First-principles data

According to PBE, NiFe2Co (P4/mmm, No. 123) (lattice parameters set to CoPd2Ni values) has a mean NN distance of 2.637 Å and a mean bond length between the Fe site and its 12 nearest neighbours of 2.659 Å.

According to PBEsol, γ-Nb4N3 ((001) biaxial strain, ε∥ = +3%, ε⊥ = 0) has a mean NN distance of 2.154 Å, a shortest Nb–neighbor distance in the first coordination shell of 2.144 Å and a first-shell Nb bond distance (max.) of 2.245 Å.

At the PBEsol level, a sheet of ordered Sn0.5Ge0.5STe0.25Se0.75 (isotropic in-plane strain of +0.8%) shows a mean NN distance of 2.538 Å, a thickness between the outermost atoms of 3.308 Å and a first-shell Ge bond distance (max.) of 2.737 Å.

At the LDA level, Al2GaAs2Sb (P3m1, No. 156) (lattice parameters set to GaAl2P2Sb values) shows a mean NN distance of 2.416 Å and a mean bond length between the As site and its 4 nearest neighbours of 2.411 Å.

According to PBE+D3(BJ), WNb3S8 (P-6m2) (+2% biaxial strain in the (0001) plane, other dimensions held) has a mean NN distance of 2.465 Å, a shortest S–neighbor distance in the first coordination shell of 2.446 Å and a first-shell S bond distance (max.) of 2.476 Å.

At the LDA level, a sheet of ordered MoSe0.5S1.5 (isotropic in-plane strain of -1.6%) shows a mean NN distance of 2.384 Å, a thickness between the outermost atoms of 3.290 Å, a shortest Mo–neighbor distance in the first coordination shell of 2.360 Å and a first-shell Mo bond distance (max.) of 2.490 Å.

At the PBEsol level, Rb2PbSnIBr5 (Pmmm) (on the lattice of Cs2PbSnIBr5) shows a mean NN distance of 3.129 Å and a mean bond length between the Rb site and its 12 nearest neighbours of 4.164 Å.

At the PBE+D3(BJ) level, ZrHf2Se6 (P-3m1, No. 164) ((0001) biaxial strain, ε∥ = +2.4%, ε⊥ = 0) shows a mean NN distance of 2.693 Å, a shortest Hf–neighbor distance in the first coordination shell of 2.688 Å and a first-shell Hf bond distance (max.) of 2.688 Å.

According to PBE, Sb2GaP2As (P3m1, No. 156) (lattice parameters set to In2GaP2As values) has a mean NN distance of 2.456 Å and a mean bond length between the Sb site and its 4 nearest neighbours of 2.623 Å.

At the PBEsol level, FeNi7 (Cmmm) (+2.4% uniaxial strain along [001], other dimensions held) shows a mean NN distance of 2.457 Å, a shortest Fe–neighbor distance in the first coordination shell of 2.457 Å and a first-shell Fe bond distance (max.) of 2.517 Å.

According to PBEsol, a sheet of WReS2Se2 has a mean NN distance of 2.425 Å, a thickness between the outermost atoms of 3.434 Å, a lattice constant a of 3.150 Å, a b-axis length of 5.550 Å and a mean bond length between the W site and its 6 nearest neighbours of 2.477 Å.

According to PBE, ZrHfAl4C5 (R3m, No. 160) (+1.5% strain along the [11-20] axis, no transverse cell relaxation) has a mean NN distance of 2.096 Å, a shortest C–neighbor distance in the first coordination shell of 1.953 Å and a first-shell C bond distance (max.) of 2.400 Å.

At the PBEsol level, Cs4As3Cl3 (Cm, No. 8) (lattice parameters set to Cs4P3Cl3 values) shows a mean NN distance of 3.020 Å and an average distance from the As site to its first coordination shell of 2.290 Å.

At the PBEsol level, SnPtLa (Pnma, No. 62) (lattice parameters set to CePtSn values) shows a mean NN distance of 2.806 Å and a mean bond length between the La site and its 16 nearest neighbours of 3.401 Å.

At the PBE level, a sheet of BiSbS3 shows a mean NN distance of 2.730 Å, a thickness between the outermost atoms of 6.596 Å, a lattice constant a of 3.990 Å, a b-axis length of 6.920 Å and an average distance from the S site to its first coordination shell of 2.836 Å.

According to PBEsol, vanadium dioxide (VO2) (P42/mnm, No. 136) (lattice parameters set to SnO2 values) has a mean NN distance of 2.039 Å and a mean bond length between the V site and its 6 nearest neighbours of 2.067 Å.

At the PBE level, GeSiO4 (P-3m1) (on the lattice of SnSiO4) shows a mean NN distance of 1.746 Å and a mean bond length between the Ge site and its 4 nearest neighbours of 1.808 Å.

According to PBE, CaHBO3 (P21/c) (+2% biaxial strain in the (001) plane, other dimensions held) has a mean NN distance of 1.427 Å, a shortest Ca–neighbor distance in the first coordination shell of 2.383 Å and a first-shell Ca bond distance (max.) of 2.475 Å.

According to PBEsol, Ir3Ti2Li3B (R3m, No. 160) (lattice parameters set to Li3Zr2Ir3B values) has a mean NN distance of 2.198 Å and an average distance from the Ti site to its first coordination shell of 2.825 Å.

According to PBE, ordered PtGe0.5Si0.5 (Pmma, No. 51) ((001) biaxial strain, ε∥ = +3%, ε⊥ = 0) has a mean NN distance of 2.505 Å, a shortest Ge–neighbor distance in the first coordination shell of 2.503 Å and a first-shell Ge bond distance (max.) of 2.673 Å.

At the PBE level, ZnIn2O4 (Fd-3m) (on the lattice of ZnGa2O4) shows a mean NN distance of 1.939 Å and a mean bond length between the In site and its 6 nearest neighbours of 2.090 Å.

At the PBEsol level, Ag2MnSn (Fm-3m) (on the lattice of Ni2MnSn) shows a mean NN distance of 2.582 Å and a mean bond length between the Ag site and its 8 nearest neighbours of 2.582 Å.

At the PBE level, silver diphosphide (AgP2) (P21/c, No. 14) (sheared by +4.5% between the [001] and [010] axes) shows a mean NN distance of 2.310 Å, a shortest Ag–neighbor distance in the first coordination shell of 2.488 Å and a first-shell Ag bond distance (max.) of 2.863 Å.

According to PBEsol, NiPtSi2 (Pm, No. 6) (sheared by +1.5% between the [100] and [010] axes) has a mean NN distance of 2.358 Å, a shortest Ni–neighbor distance in the first coordination shell of 2.315 Å and a first-shell Ni bond distance (max.) of 3.031 Å.